First-principles data

crystal; space group; case; theory; remark; result
CO2 (carbon dioxide); P42/mnm, #136; -; HSE06+D3; -; mean electron mass 0.71 electron masses
SnIn3Pd12; P4/mmm, #123; in the unit cell of Ag12In3Sn; r²SCAN; -; "mean distance to the nearest neighbour 2.953 Å; mean distance from the Pd site to its 12 nearest neighbours 2.968 Å"
ordered In0.25Sc0.125Al0.625N; Cm, #8; -; PET-OMAD-S (machine-learned potential); without LO-TO splitting; top optical phonon 782 cm⁻¹
cubic perovskite NbSrO3; -; (001) in-plane biaxial strain of +2%; r²SCAN; doubtful; energy relative to the unstrained cell 11.21 meV/atom
C4H9NO4Se; Pc, #7; pressurized to 1 GPa; HSE06+D3; -; "longest distance from O to its first shell of neighbours 1.271 Å; change in volume -5.222 %"
Pd6SbTe2; I4mm, #107; (001) in-plane biaxial strain of +1%; MS-PBEl; -; density of states within about 0.2 eV of the Fermi level 0.476 states/eV per atom
HgCd5O6; C2/m, #12; (001) in-plane biaxial strain of +1.6%; r²SCAN; -; "reflectance at 589 nm 21.79 %; refractive index at 589 nm 2.640; extinction coefficient at 589 nm 0.502; refractive index at 193 nm 1.884; extinction coefficient at 193 nm 1.049"
HfVPd10; C2/m; -; PBEsol+DMFT; -; "largest lasting moment of a d shell in the paramagnet 1.380 μB; largest instantaneous moment of a d shell 2.257 μB; mass enhancement of the quasiparticles 1.779"